First-principles data

* CdCoO$_2$ (space group P-4m2, #115): PBE (remark: not the ground state; doubtful: it includes the strain energy of another functional's geometry) formation energy from the elements -0.75 eV per atom